Simulation summary

With r2SCAN meta-GGA, we obtain for O-vacancy defect near the interface between HfO$_2$ and Ge(001) (3.4 Å inside amorphous HfO$_2$ from interface 1 between HfO$_2$ and the upper (001) surface of Ge, 3-fold Hf-coordinated site) (remark: one site in one model; one charge is only metastable; includes a wider rearrangement of the stack; the defect moves or rebonds away from this site; a lower structure may be missing; the same calculation in HSE06 missed its lab check) a thermodynamic charge-state transition energy (+2/0) from the top of the germanium valence band of 0.27 eV.
With HISS, we obtain for an O vacancy near the interface of GeO2 on Ge(111) (1.4 Å into the amorphous GeO2 from interface 1, at a site bonded to 2 Ge) (remark: one site in one model; one charge is only metastable; the same calculation in HSE06 missed its lab check) a thermodynamic charge-state transition energy (+2/0) from the top of the germanium valence band of -0.74 eV.